When a surface O atom (bonded to Zr, and to Zr of the adsorbate; accepting an H bond from O; 0.4 Å above the adsorbate-free surface's top heavy atom) beside the adsorbed product of the step O-Zr(NMe2)3* + O3 → O-Zr(NMe2)2(NMeCH2-OOOH)* (earlier: Zr(NMe2)4 binds at O-H and loses NMe2 as HNMe2) on hydroxylated monoclinic ZrO₂(1̄11) surface (4.5 bridging OH/nm²) (adsorbate coverage of 0.75 per nm²) is calculated with r2SCAN ΔSCF on r2SCAN+rVV10 geometries (remark: its lab check passed, but had no case like this; the product may have lower forms), the O 1s core-electron binding energy (CEBE) from the adsorbate-free substrate's vacuum level on a scale anchored to one measured line is 534.44 eV, the O 1s relative binding energy (substrate line set to zero) is -0.23 eV, the O 1s initial-state shift vs. the substrate line is -0.19 eV and the final-state (screening) contribution to the O 1s binding energy shift from the substrate line is -0.04 eV.

We ran HSE06 ΔSCF on r2SCAN+rVV10 geometries on a surface O atom (bonded to H and Si, and to W of the adsorbate; donating an H bond to O; 0.3 Å below the adsorbate-free surface's top heavy atom) beside the adsorbed product of the step O-WF5* + Si2H6 → O-WHF4* + SiH2(SiH3)F (earlier: WF6 binds at O-H and loses F as HF) on α-cristobalite SiO2(101) with 4.9 single silanols per nm² (coverage 0.61 per nm²) (remark: its lab check passed, but had no case like this; the product may have lower forms) and found that its O 1s core-electron binding energy (CEBE) from the adsorbate-free substrate's vacuum level on a scale anchored to one measured line is 538.73 eV and its O 1s relative binding energy (substrate line set to zero) is 0.78 eV.